Simulation summary

[PET-OMat-S (machine-learned potential)] Al₁₃Os₄ in C2/m, no. 12, -0.75% axial strain in the [100] direction: energy relative to the unstrained structure = 0.547 meV per atom, uniaxial stress (+ tensile, − compressive) = -1.516 GPa
[MACE-MPA-0 (machine-learned potential)] RuNiSi₂ in P2₁, no. 4, -1% axial strain in the [001] direction: energy relative to the unstrained structure = 0.755 meV per atom, uniaxial stress (+ tensile, − compressive) = -1.998 GPa
[PET-OMat-S (machine-learned potential)] TiSSe, 2D sheet, uniaxial strain of +2.4% in the sheet plane, transverse to the shortest primitive vector: energy relative to the unstrained structure = 3.680 meV per atom, uniaxial stress (tension positive) = 1.393 N/m
[SCAN] Al2ScInN4 in P2/m, +2.4% uniaxial strain along [001]: energy relative to the unstrained structure = 7.005 meV per atom, uniaxial stress (+ tensile, − compressive) = 9.485 GPa
[PET-OMat-S+D3(BJ) (machine-learned potential)] Cd2ZnS3 in C2, +2% biaxial strain in the (001) plane: energy relative to the unstrained structure = 4.311 meV per atom, average in-plane stress (σxx + σyy)/2 (tensile > 0) = 1.483 GPa
[PET-OMat-S (machine-learned potential)] Co₃Cu₂ in P3m1, no. 156, (0001)-plane biaxial strain: -1%: energy relative to the unstrained structure = 2.719 meV per atom, average in-plane stress (σxx + σyy)/2 (tensile > 0) = -3.982 GPa
[PET-MAD-S 1.6+D3(BJ) (machine-learned potential)] HfSTe, sheet, +2.25% biaxial strain in its plane: energy relative to the unstrained structure = 9.639 meV per atom, average in-plane stress σ2D (+ tensile, − compressive) = 1.690 N/m
[MACE-MPA-0 (machine-learned potential)] AgCrO₂ in C2/m, no. 12, (100)-plane biaxial strain: -3% (remark: doubtful): energy relative to the unstrained structure = 18.90 meV per atom, average in-plane stress (σxx + σyy)/2 (tensile > 0) = -7.758 GPa
[MACE-MPA-0 (machine-learned potential)] LiMgPt4 in P-6, +3.6% biaxial strain in the (0001) plane, other dimensions held: energy relative to the unstrained structure = 40.43 meV per atom, average in-plane stress (σxx + σyy)/2 (tensile > 0) = 10.45 GPa
[SevenNet-l3i5 (machine-learned potential)] Ta₂N in P3̄m1, no. 164, -1.2% axial strain in the [0001] direction: energy relative to the unstrained structure = 1.558 meV per atom, uniaxial stress (+ tensile, − compressive) = -3.068 GPa
[MACE-MPA-0 (machine-learned potential)] Pb₃Sn₂S₂Se₃ in R3m, no. 160, (001)-plane biaxial strain: +3%: energy relative to the unstrained structure = 4.812 meV per atom, average in-plane stress (σxx + σyy)/2 (tensile > 0) = 1.012 GPa
[PET-OMAD-S (machine-learned potential)] Y₃ScIn₂N₆ in Pmmm, no. 47, (001)-plane biaxial strain: +2%: energy relative to the unstrained structure = 11.51 meV per atom, average in-plane stress (σxx + σyy)/2 (tensile > 0) = 6.814 GPa
[LDA] PbO in Pmn21, +0.8% biaxial strain in the (010) plane (remark: doubtful): energy relative to the unstrained structure = 1.122 meV per atom, average in-plane stress (σxx + σyy)/2 (tensile > 0) = 1.219 GPa
[SevenNet-0 (machine-learned potential)] NiZnTi₂O₆ in R3, no. 146, -3% axial strain in the [11̄00] direction: energy relative to the unstrained structure = 5.300 meV per atom, uniaxial stress (+ tensile, − compressive) = -5.403 GPa
[r2SCAN] vacancy-ordered double perovskite Cs₂TeCl₆ in Fm3̄m, no. 225, (001)-plane biaxial strain: +1%: energy relative to the unstrained structure = 0.391 meV per atom, average in-plane stress (σxx + σyy)/2 (tensile > 0) = 0.182 GPa
[PET-OMat-S (machine-learned potential)] WC-type MoN in P-6m2, -1.5% biaxial strain in the (0001) plane: energy relative to the unstrained structure = 8.002 meV per atom, average in-plane stress (σxx + σyy)/2 (tensile > 0) = -8.501 GPa
[SevenNet-l3i5 (machine-learned potential)] TiIr3O8 in C2/m, +3.6% uniaxial strain along [010]: energy relative to the unstrained structure = 13.43 meV per atom, uniaxial stress (+ tensile, − compressive) = 11.60 GPa
[PET-OMat-S (machine-learned potential)] VTaO₄ in I4₁md, no. 109, (001)-plane biaxial strain: -1%: energy relative to the unstrained structure = 2.645 meV per atom, average in-plane stress (σxx + σyy)/2 (tensile > 0) = -3.704 GPa
[PET-MAD-S 1.6 (machine-learned potential)] LaPbAlNbO₆ in F4̄3m, no. 216, -4.5% (001) biaxial strain, out-of-plane dimension fixed: energy relative to the unstrained structure = 75.96 meV per atom, average in-plane stress (σxx + σyy)/2 (tensile > 0) = -25.48 GPa
[SevenNet-0 (machine-learned potential)] AuAg₂In₃ in Amm2, no. 38, -2% axial strain in the [100] direction (remark: doubtful: it relaxed to a cell whose proportions differ from the given one's by over 8%): energy relative to the unstrained structure = 1.147 meV per atom, uniaxial stress (+ tensile, − compressive) = -0.824 GPa
[MACE-MPA-0 (machine-learned potential)] GaAlO₃ in R32, no. 155, (0001)-plane biaxial strain: +1%: energy relative to the unstrained structure = 2.834 meV per atom, average in-plane stress (σxx + σyy)/2 (tensile > 0) = 4.798 GPa
[GFN1-xTB (tight binding)] W3MoS2Se6 in Pm, +3% uniaxial strain along [010], other dimensions held: energy relative to the unstrained structure = 8.362 meV per atom, uniaxial stress (+ tensile, − compressive) = 4.626 GPa
[PET-OMat-S (machine-learned potential)] Li₂TaNbO₆ in R3, no. 146, (0001)-plane biaxial strain: +0.75%: energy relative to the unstrained structure = 0.849 meV per atom, average in-plane stress (σxx + σyy)/2 (tensile > 0) = 1.562 GPa
[r2SCAN] AlCu in P4/mmm, +1.5% biaxial strain in the (001) plane (remark: doubtful): energy relative to the unstrained structure = 3.070 meV per atom
[PET-OMAD-S (machine-learned potential)] Zr₄Co₇Ge₆ in Im3̄m, no. 229, -0.5% axial strain in the [110] direction: energy relative to the unstrained structure = 0.302 meV per atom, uniaxial stress (+ tensile, − compressive) = -1.407 GPa
[PET-OMAD-S+D3(BJ) (machine-learned potential)] WMoS₂Te₂ in P3m1, no. 156, -3% (0001) biaxial strain, out-of-plane dimension fixed: energy relative to the unstrained structure = 28.40 meV per atom, average in-plane stress (σxx + σyy)/2 (tensile > 0) = -8.441 GPa
[PBE] antiferroelectric orthorhombic PbHfO₃, +1% strain along the [010] axis, no transverse cell relaxation: energy relative to the unstrained structure = 0.948 meV per atom, uniaxial stress (+ tensile, − compressive) = 2.492 GPa
[PBE+U] ordered Mg₀.₅Zn₀.₅O in P6̄m2, no. 187, -2.25% (101̄0) biaxial strain, out-of-plane dimension fixed: energy relative to the unstrained structure = 11.40 meV per atom, average in-plane stress (σxx + σyy)/2 (tensile > 0) = -7.211 GPa
[WC] Hg2STe in P3m1, +0.5% biaxial strain in the (0001) plane: energy relative to the unstrained structure = 0.238 meV per atom, average in-plane stress (σxx + σyy)/2 (tensile > 0) = 0.373 GPa
[MACE-MPA-0 (machine-learned potential)] Sr₂RuNbO₆ in I4/m, no. 87, -1% axial strain in the [110] direction: energy relative to the unstrained structure = 0.704 meV per atom, uniaxial stress (+ tensile, − compressive) = -1.757 GPa
[PBEsol] InGaAlN₃ in Cm, no. 8, (001)-plane biaxial strain: -0.5%: energy relative to the unstrained structure = 0.632 meV per atom, average in-plane stress (σxx + σyy)/2 (tensile > 0) = -1.531 GPa
[PBEsol] rock-salt LiCl in Fm-3m, +3% biaxial strain in the (110) plane: energy relative to the unstrained structure = 6.037 meV per atom, average in-plane stress (σxx + σyy)/2 (tensile > 0) = 2.061 GPa